[r2SCAN+rVV10] C₂₈H₃₂MnN₁₀O₈ (P-1): site moments (Mn) = 4.24 μB
[r2SCAN meta-GGA] RbAgRu₂O₈ (C2/m): site moments (Ag) = -0.07 μB, site moments (Ru) = 0.41 μB